[HSE06] MoPd5CuAg (Fmm2, #42) (remark: doubtful: it includes the strain energy of another functional's geometry): energy of mixing from MoPd5Ag2 and MoPd5Cu2 in the I4/mmm structure = 13.70 meV/atom